Task: estimate the DFT-r2SCAN result for Zn2TiMoN4 (Pm).
Answer: mass density 6.44 g/cm3, cohesive energy (E_coh) 4.67 eV atom⁻¹ and DOS at the Fermi level 0.106 per eV per atom

Task: estimate the DFT-r2SCAN result for InWO3 (P-1).
Answer: mass density 8.49 g/cm3, formation energy ΔEcp relative to the most competing phases 12 meV atom⁻¹ and cohesive energy (E_coh) 5.65 eV atom⁻¹